VASP (PBEsol) predicts that 4H-SiC, doped with 10^19.5 cm⁻³ Be and 10^19.5 cm⁻³ N, grown at 2175 °C with anion share 1 (remark: an upper limit) has a common logarithm of the number of holes per cubic centimeter of 0.0000.